Simulation summary

| compound | symmetry | system | functional | remark | result |
|---|---|---|---|---|---|
| ordered Si1.5Ge0.5C | P3m1 | at 6 GPa | GFN1-xTB (tight binding) | - | electronic DOS in a window of about ±0.4 eV centered on the Fermi energy 0.135 states/eV per atom |
| Sn2GeSiO8 | Pmmm | - | r2SCAN | - | volume 10.4 Å³ per atom |
| CrVS4 | P-6m2 | +1.5% biaxial strain in the (0001) plane | LDA | doubtful | volume 15.6 Å³ per atom |
| MgTe2 (magnesium ditelluride) | P6_3/mmc | - | r2SCAN | - | ρ_calc 4.695 g/cm3; mean distance to the closest neighbouring atom 2.842 Å; lattice parameter a 4.533 Å; c 11.11 Å; avg. 1NN shell distance (Te site) 2.782 Å |